Computed values

ScSbS3 (P21/m), atomically thin sheet, 1L by r2SCAN+D3(BJ) → cleaving energy 0.3 J/m2
Sn2S3Te (C2/m), atomically thin sheet, 2L by HSE06+D3 → cleaving energy 0.2 J/m2
MgCd2Cl6 (C2/m), atomically thin sheet, 1L by HSE06+D3 → cleaving energy 0.1 J/m2
astatine (Cmce), atomically thin sheet, 3L by HSE06+D3 → cleaving energy 0.2 J/m2